Simulation summary

When the rupture of the Si–N bond of Si(NH₂)₂F-NHSiH₃ (a molecular model of silicon nitride) by a water molecule aided by the H₂PO₄⁻ anion under aqueous conditions (associative attack at 1 molar etchant, with 3 more water molecules included explicitly) is calculated with ωB97M-V/C-PCM//B3LYP-D4 (remark: this method missed its lab check; ωB97M-V's Si-N barriers are far below those from measured etch rates), the overall free-energy barrier ΔG‡ (25 °C, largest climb from the reactants or any earlier minimum) is 39.3 kJ mol⁻¹ and the log₁₀(k_TST/s⁻¹) per bond (25 °C, [etchant] = 1 M) is 5.9. We ran PBE0-D3(BJ)/SMD//B3LYP-D4 on the aqueous cleavage of the Si-O bond of SiF3-OSi(OH)2F (a cluster model of SiO2) by HF with H3O⁺ (3 further explicit waters, etchant at 1 mol/L, its parts already together, an alternative to the lowest path found, associative path) (remark: this method missed its lab check) and found that its overall free-energy barrier ΔG‡ (25 °C, largest climb from the reactants or any earlier minimum) is 48.6 kJ mol⁻¹. When the aqueous cleavage of the Si-H bond of SiH(SiH3)2-H (a cluster model of silicon) by water (helped by F⁻) (associative attack at 1 molar etchant, with 3 more water molecules included explicitly) is calculated with DLPNO-CCSD(T)/CBS//B3LYP-D4 plus ωB97M-V/SMD solvation (remark: this method missed its lab check), the overall free-energy barrier ΔG‡ (25 °C, largest climb from the reactants or any earlier minimum) is 130.2 kJ mol⁻¹ and the log₁₀(k_TST/s⁻¹) per bond (25 °C, [etchant] = 1 M) is -10.0. When aqueous Ti–N bond cleavage by HF and H₃O⁺ in the Ti(OH)₃-NH₂ cluster model of an oxidized titanium nitride surface (1 M pre-complexed etchant, +3 explicit H2O, new metal-ligand bond forms first) is calculated with ωB97M-V/C-PCM//B3LYP-D4 (remark: this method missed its lab check; the metal has fewer neighbors than in many solids, so may react far more easily than its film; the metal may hold too few waters; ωB97M-V's barriers on metals are below measured ones), the overall free-energy barrier ΔG‡ (25 °C, largest climb from the reactants or any earlier minimum) is 45.1 kJ mol⁻¹ and the log10 of the reaction rate per bond in 1/s from the Eyring equation at 25 °C with the preassociated etchant complex at 1 M is 4.9.